## 8-formula-unit SrTiO3 perovskite supercell with 2 Na substituted for Sr and 2 Ta for Ti, SG Cm, 1 SQS, stress = 0, pseudocubic a ≤ b ≤ c
LDA results
remark: not checked against measurements; the cell is polar, so this may be a frozen ferroelectric's response; omits the quantum motion that keeps real SrTiO3 non-polar; includes local shifts around the defects
ionic polarization from formal charges: 12.1 μC/cm²

## Ruddlesden-Popper Sr4Ti3O10 with 4 Pb for Sr in 2 formula units, lowest arrangement found, stress-free, space group P1, the ideal Ruddlesden-Popper cell's axes a ≤ b
GGA-PBEsol results
remark: not checked against measurements; the cell is polar, so this may be a frozen ferroelectric's response; includes local shifts around the defects
ionic polarization from formal charges: 5.7 μC/cm²

## (Ga, V) co-doped rutile TiO2 with 1 Ga and 1 V on Ti sites in 16 formula units, lowest-energy configuration found, relaxed to zero stress, space group Cm, parent rutile axes with a ≤ b
GGA-PBEsol results
remark: not checked against measurements; the cell is polar, so this may be a frozen ferroelectric's response; undoped rutile TiO2 comes out much too soft; includes local shifts around the defects
ionic polarization from formal charges: 9.5 μC/cm²

## 8-formula-unit BaTiO3 perovskite supercell with 2 La substituted for Ba and 2 Sc for Ti, SG Cm, 1 SQS, stress = 0, pseudocubic a ≤ b ≤ c
r²SCAN+rVV10 results
remark: not checked against measurements; the cell is polar, so this may be a frozen ferroelectric's response; includes local shifts around the defects
ionic polarization from formal charges: 21.1 μC/cm²